| compound | space group | case | observed | method | remark | result |
|---|---|---|---|---|---|---|
| Na2Lu2SO3 | C2 | - | - | hybrid DFT (HSE06) | doubtful: the cell's symmetry or starting geometry may have kept it from a lower structure | mean atomic volume 15.6 Å³/atom |
| LaScAgGa | F-43m | (110)-oriented surface, 7.6 Å thick layer | - | DFT (r2SCAN) | - | γ_surf 0.99 J/m2 |
| SrHfO3 | R-3c | - | SrHfO3 (cubic perovskite, Pm-3m): band gap = 6.1 eV | B3PW91 | - | calculated largest gap near E_F 5.990 eV; calculated HOMO-LUMO energy gap ΔE_HL 5.990 eV |
| indium arsenide | - | Hg substitutional on In, 1/16 substitution | - | optB86b-vdW | doubtful: it includes the strain energy of another functional's geometry | substitution energy E_sub 1.12 eV |
| Ta5Ti6NbAl12 | I4/mmm | - | - | DFT (r2SCAN) | - | mass per unit volume 6.816 g/cm^3; mean nearest-neighbour (NN) spacing 2.816 Å; a 3.983 Å; lattice parameter c 49.41 Å; average nearest-neighbor distance around Nb (CN = 12) 2.865 Å; average nearest-neighbor distance around Ta (CN = 12) 2.861 Å |
| NpAsTe | P4/nmm | (100)-oriented surface, 6.1 Å thick layer | - | PET-OMat-S (machine-learned potential) | - | γ_surf 0.89 J/m2 |
| chalcopyrite CuBSe2 | I-42d | Ga substituting for B, 1 in 8 | - | hybrid DFT (HSE06) | - | substitution energy E_sub -1.16 eV |
| EuAgSeF | P4/nmm | (101)-oriented surface, 11.1 Å thick layer | - | hybrid DFT (HSE06) | doubtful | electron affinity 3.68 eV |
| Rh2CoSe6 | C2/m | (110)-oriented surface, 10.7 Å thick layer | - | DFT-PBEsol | - | mean nearest-neighbour (NN) spacing 2.353 Å; slab thickness d between the centres of the outermost atoms 10.10 Å; shortest interatomic distance d_min 2.266 Å |
| Mg5CuZn4 | P4/mmm | neutral O interstitial defect, 40 atoms per supercell | - | hybrid DFT (HSE06) | - | density of states within about 0.4 eV of the Fermi energy 0.246 states/eV per atom |
| IrGe4 | P3121 | Bi substitutional on Ge (site 2 of 3), 1/24 substitution | - | DFT-PBEsol | - | substitution energy E_sub 0.74 eV |
| beta′-Mg9Si5 | - | Bi substitutional on Mg (11-fold site), 1/18 substitution | - | LAK | - | density of states within about 0.4 eV of the Fermi energy 0.139 states/eV per atom |